Simulation summary

Crystal & Theory & Remark & ΔE$_{ads}$ from the free atom (negative = exothermic) [eV] \\
\hline
Ru self-adatom on Ru(0001) with 25 at.% Ni in the outermost layer & RPBE & the same calculation in r2SCAN+rVV10 missed its lab check on metal adatoms; the added element's arrangement is assumed & -4.950 \\
a single Mo adatom on Cu(100) with Ag in a quarter of its top layer & RPBE & the same calculation in r2SCAN+rVV10 missed its lab check on metal adatoms; the adatom is metastable, as it's lower once it enters or rearranges the surface; the added element's arrangement is assumed & -2.004 \\
isolated Ir adatom on W(110) under 3% biaxial compressive strain & RPBE & the same calculation in r2SCAN+rVV10 missed its lab check on metal adatoms & -6.985 \\
Cu monomer on Ir(111) & PBEsol & the same calculation in r2SCAN+rVV10 missed its lab check on metal adatoms & -3.586 \\
P_1 on clean InP(110) & HSE06+D3(BJ)//r2SCAN+rVV10 & not checked against measurements & -2.369 \\
isolated Rh adatom on TiN(111) with O adsorbed at full coverage on the would-be N sites of the next layer & r2SCAN+rVV10 & this method missed its lab check on metal adatoms; an idealized termination & -2.328 \\
a single Mo adatom on Au(100) & r2SCAN+rVV10 & this method missed its lab check on metal adatoms; the adatom is metastable, as it's lower once it enters or rearranges the surface; functionals disagree on its spin & -3.081 \\
Co self-adatom on Co(0001) with 25 at.% Mg in the outermost layer & RPBE & the same calculation in r2SCAN+rVV10 missed its lab check on metal adatoms; the added element's arrangement is assumed & -3.787 \\